## FeTlNa2F6 (space group R3)
r2SCAN+U results
mean Bader basin volume (Na): 8.3 Å³
mean Bader basin volume (Tl): 29.2 Å³
mean Bader basin volume (Fe): 7.4 Å³
mean Bader basin volume (F): 16.1 Å³

## Au3Cs6H2Br (space group C2/m)
r2SCAN+rVV10 results
mean Bader basin volume (Cs): 41.3 Å³
mean Bader basin volume (Au): 49.6 Å³
mean Bader basin volume (H): 23.6 Å³
mean Bader basin volume (Br): 45.1 Å³

## C16H15NO (space group P1)
r2SCAN+rVV10 results
mean Bader basin volume (C): 10.0 Å³
mean Bader basin volume (H): 6.6 Å³
mean Bader basin volume (O): 17.9 Å³
mean Bader basin volume (N): 12.0 Å³

## SnAuAg2Se4 (space group I-42m)
r2SCAN+rVV10 results
mean Bader basin volume (Ag): 22.9 Å³
mean Bader basin volume (Au): 26.6 Å³
mean Bader basin volume (Sn): 22.2 Å³
mean Bader basin volume (Se): 29.3 Å³